Computed values

Compound; Space group; Method; Elastic-constant Debye temperature TD [K]
Ti2Si3C5; P3m1; PBEsol; 723.5
PdAl2; P-62m; PET-OMAD-S (machine-learned potential); 418.9
Ti2Ni2InBi; I-42d; PBEsol; 346.9
PdAuIn; Imma; PBEsol; 236.5
MgCaScIn; F-43m; PBEsol; 322.9
Mo2IrNi; I4/mmm; PBEsol; 435.0
Ga3AsS2; Immm; HSE06; 340.3
wurtzite-derived Mg2SbN3; -; r2SCAN; 538.6
TiRuSi; Pnma; PBEsol; 465.4
CuCNSe; R3m; vdW-DF-cx; 214.7
HfPbO4; Pmmm; r2SCAN; 411.6
ScCuIn; P63/mmc; HSEsol; 357.6
Cd7SeTe6; R3m; PBEsol; 162.8
SrCaNi2Zn; Imm2; PBEsol; 287.7
BaMgAg2V2O8; P-3; HSE12s; 369.0
Ru4Al3Ge; Pmmm; PBEsol; 509.8
Y4PSbBi2; P2/m; PET-MAD-S 1.6 (machine-learned potential); 251.7
Ga3AsSb2; P3m1; r2SCAN; 287.5
AgAl2AsSe2; I-4m2; PBEsol; 257.7
MgCd3Ge2O8; R-3m; PBEsol; 435.7
MgPbHg2S4; I-42m; HISS; 123.9
Ca2SnTe3; P-3m1; PBEsol; 231.2
ordered Rb2S0.5Se0.5; R-3m; r2SCAN+rVV10; 145.1
Ta3In; P4/mmm; HSE06; 303.4